Formula & Symmetry & Case & Functional & Bader charge of the Se atom in charge state +6 [e] & Bader charge of the Se atom in charge state +4 [e] & Bader charge of the Se atom in charge state +2 [e] & Bader charge of the Se atom in charge state 0 [e] & Bader charge of the Se atom in charge state -1 [e] & Bader charge of the Se atom in charge state -2 [e] \\
\hline
rhombohedral YOF & R-3m & Se on O's site & r2SCAN meta-GGA & 1.99 & 0.81 & -0.17 & -1.19 & -1.21 & -1.23 \\